Computed values

1. NiCoSi2(100) surface (P2_1, no. 4), 13.4 Å film: PBE electronic density of states near the Fermi level (within about 0.2 eV) 0.365 states/eV per atom
2. TiHfC2 (R-3m, no. 166), B replacing C (B_C), 1 in 14: PBE electronic density of states near the Fermi level (within about 0.4 eV) 0.182 states/eV per atom